Simulation summary

Task: estimate the BEEF-vdW result for a neutral C interstitial in Y8PSe4S3 in R-3m (32-atom cell).
Answer: average DOS within approximately ±0.4 eV of the Fermi level 0.379 states/eV per atom

Task: estimate the DFT-r2SCAN result for the (100) face of AlIn$_{8}$ in I4/mmm (10.1 Å thick).
Answer: average nearest-neighbor distance ⟨d$_{NN}$⟩ 3.055 Å, film thickness (nucleus to nucleus) 8.270 Å and minimum nearest-neighbour distance 2.991 Å

Task: estimate the DFT-HSE06 result for a (100) surface slab of CaMgSb$_{2}$ (~9 Å slab cut parallel to {100} of the tetragonal parent structure, with Cd occupying the outermost Mg sites).
Answer: computed E$_{g}$ (direct) 0.519 eV

Task: estimate the DFT-PBEsol result for Co$_{2}$Ga$_{2}$Ge in P$\bar{3}$m1.
Answer: lowest q = 0 optical phonon frequency ν$_{opt}$ (minus sign if imaginary) 143.3 cm-1

Q: What does DFT-r2SCAN give for Ge substituting for Pt (next to 10 Pt and 2 V) in VPt8 in I4/mmm (1 in 24) (remark: doubtful: it includes the strain energy of another functional's geometry)?
A: The substitution energy is -0.30 eV.

Task: estimate the DFT-PBEsol result for CaLaRh4In2 in P-6m2.
Answer: bulk elastic modulus 80 GPa

Q: What does r²SCAN+rVV10 give for Ag2MnAlS4 in I-4 (remark: doubtful: the average over energy may be far from the value at the Fermi level itself, and can even change the other way)?
A: The average DOS within approximately ±0.4 eV of the Fermi level is 0.324 states/eV per atom.

Task: estimate the PET-OMat-S (machine-learned potential) result for Ag$_{2}$Cr$_{2}$MnS$_{6}$ in C2/m.
Answer: volume per atom 20.7 Å^3/atom